{"compound": "AgAl4InSe8", "space_group": "P-42m", "method": "HSE06", "calculated bandgap energy [eV]": 1.6}
{"compound": "Al2Ge2O7", "space_group": "P21/m, #11", "system": "neutral germanium vacancy (VGe) (site 1 of 2), relative to the pure elements, supercell of 44 atoms", "method": "MACE-MPA-0 (machine-learned potential)", "defect formation energy [eV]": 7.4}
{"compound": "Al5P2As2Sb", "space_group": "Cm, #8", "system": "(0 1 0) surface plane, thickness t = 6.0 Å", "method": "HSE06", "ionization potential [eV]": 5.8}
{"compound": "Ag6Cu3Al2In", "space_group": "C2/m, #12", "method": "r2SCAN", "calculated bandgap energy [eV]": 0.0}
{"compound": "In2AlP2As", "space_group": "P1, #1", "method": "HSE06", "calculated density [g/cm³]": 4.435, "average nearest-neighbor distance [Å]": 2.448, "average distance from Al to its 4 nearest neighbors [Å]": 2.411}
{"compound": "Sc3Si2", "space_group": "P4/mbm", "method": "r2SCAN", "a [Å]": 7.007, "c-axis lattice parameter [Å]": 3.949}
{"compound": "InSn", "space_group": "I41/amd", "system": "(110) surface, 3.4 Å film", "method": "r2SCAN", "remark": "doubtful", "density of states within about 0.2 eV of the Fermi energy [states/eV per atom]": 0.624}
{"compound": "Y8CN3", "space_group": "R-3m, #166", "system": "neutral carbon vacancy (VC), relative to the pure elements, supercell of 48 atoms", "method": "HSE06", "remark": "doubtful: it includes the strain energy of another functional's geometry", "defect formation energy [eV]": 2.3}
{"compound": "Zr5Te4", "space_group": "I4/m, #87", "method": "OFR2", "density of states within about 0.4 eV of the Fermi energy [states/eV per atom]": 0.679}
{"compound": "VIrRh4", "space_group": "Cmmm", "method": "optPBE-vdW", "calculated bandgap energy [eV]": 0.0}
{"compound": "HfS3", "space_group": "P21/m, #11", "system": "sulfur-site zinc (ZnS) (site 2 of 3), sublattice concentration 1/24", "method": "optB88-vdW", "remark": "doubtful: it includes the strain energy of another functional's geometry", "substitution energy [eV]": 1.0}
{"compound": "Ca2NiWO6", "space_group": "P21/c", "system": "(010) surface, 11.0 Å film", "method": "HSE06", "surface formation energy [J/m^2]": 1.3}
{"compound": "WNi2", "space_group": "P6/mmm", "system": "(10-10) surface, 7.0 Å film", "method": "PBEsol+SOC", "surface formation energy [J/m^2]": 3.0}
{"compound": "Ti12AgZn3", "space_group": "P4/mmm, #123", "system": "zinc-site lithium (LiZn) (site 1 of 2), sublattice concentration 1/6", "method": "PET-OMAD-S (machine-learned potential)", "substitution energy [eV]": 1.5}
{"compound": "Cs2NaTlF6", "space_group": "Fm-3m, #225", "system": "fluorine-site oxygen (OF), dopant: O, 4.17%", "method": "LDA", "calculated widest band gap in the vicinity of the Fermi level [eV]": 2.457, "calculated HOMO-LUMO energy gap ΔE_HL [eV]": 0.000}
{"compound": "Nb3SnS6", "space_group": "P6322, #182", "system": "niobium-site tantalum (TaNb) (site 2 of 2), sublattice concentration 1/12", "method": "HSE06", "substitution energy [eV]": 0.1}
{"compound": "Sc4Rh3Cu", "space_group": "P4/mmm, #123", "system": "(1 1 0) surface plane, thickness t = 4.5 Å", "method": "r2SCAN+SOC", "remark": "doubtful: it includes the strain energy of another functional's geometry", "surface formation energy [J/m^2]": 1.5}
{"compound": "IrRhAu4Zn10", "space_group": "Cmmm, #65", "method": "PET-OMAD-S (machine-learned potential)", "formation energy [eV atom⁻¹]": -0.2}
{"compound": "Sc4BBr3Cl2", "space_group": "C2/m, #12", "system": "(0 1 0) surface plane, thickness t = 5.4 Å", "method": "r2SCAN", "surface formation energy [J/m^2]": 1.0}
{"compound": "BaCaSi", "space_group": "Pnma, #62", "system": "(1 0 0) surface plane, thickness t = 8.4 Å", "method": "r2SCAN", "average nearest-neighbor distance [Å]": 3.070, "film thickness t from the outermost nuclear positions [Å]": 7.378, "smallest interatomic separation [Å]": 2.875}
{"compound": "TlCuMnSe2", "space_group": "I-4m2, #119", "system": "neutral copper vacancy (VCu), simulation box of 25 atoms", "method": "r2SCAN", "remark": "not the ground state", "average outward breathing displacement of the defect's nearest neighbours [Å]": 0.005, "max. displacement of host atoms [Å]": 0.129}
{"compound": "In3Ga9Al12Ge2As22", "space_group": "Cm", "system": "far pair", "method": "r2SCAN", "calculated widest band gap in the vicinity of the Fermi level [eV]": 0.856, "calculated HOMO-LUMO energy gap ΔE_HL [eV]": 0.000}
{"compound": "α-MoO3", "space_group": "Pnma", "system": "Au substituting for Mo, 25% Au", "method": "rev-vdW-DF2", "total spin magnetic moment of the cell [Bohr magnetons]": 1.042, "largest single-site spin moment (m_max) [Bohr magnetons]": 0.559}
{"compound": "Ta5CdS12", "space_group": "P31m, #157", "system": "middle dopant pair", "method": "r2SCAN+D3(BJ)", "shortest Cd···Cd pair distance d_min [Å]": 7.359}
{"compound": "Tl2HgBr4", "space_group": "C2/m, #12", "system": "(0 0 1) surface plane, thickness t = 7.7 Å", "method": "PBEsol", "CBM depth below vacuum [eV]": 3.4}
{"compound": "Ta3Nb2TiC6", "space_group": "P-1", "system": "neutral C vacancy (next to 2 Nb, 3 Ta and 1 Ti), 24-atom cell", "method": "HSE06", "density of states within about 0.4 eV of the Fermi energy [states/eV per atom]": 0.258}
{"compound": "Se5S3", "space_group": "P1, #1", "method": "rev-vdW-DF2", "incompressibility [GPa]": 15}
{"compound": "ScFeSi", "system": "(100) film, about 10 Å thick (on the ordered crystal's own axes), with Ni for the outermost Fe", "method": "PBEsol", "net magnetization [Bohr magnetons per atom]": 0.1}
{"compound": "IrSF", "space_group": "P3m1", "system": "sheet, 4 layers", "method": "HSE06+D3(BJ)", "remark": "doubtful", "ionization potential [eV]": 4.1}
{"compound": "Sc2ZrS3", "space_group": "P63/mmc, #194", "system": "neutral scandium vacancy (VSc), relative to the pure elements, supercell of 36 atoms", "method": "PET-OMat-S (machine-learned potential)", "defect formation energy [eV]": 0.8}
{"compound": "ScPt2Zn", "space_group": "I-4m2", "system": "(100) surface, 3.8 Å film", "method": "HSE06", "WF [eV]": 3.5}
{"compound": "Rb2AgBr3Cl", "space_group": "Amm2, #38", "method": "HSE06", "incompressibility [GPa]": 10}